First-principles data

r²SCAN gives the point defect Se_O in rock-salt magnesia (neutral charge state) a distance from Se to Mg (the 6 nearest Mg) of 2.32 Å and a stretching force constant between Se and Mg (the 6 nearest Mg) of 9.8 eV/Å².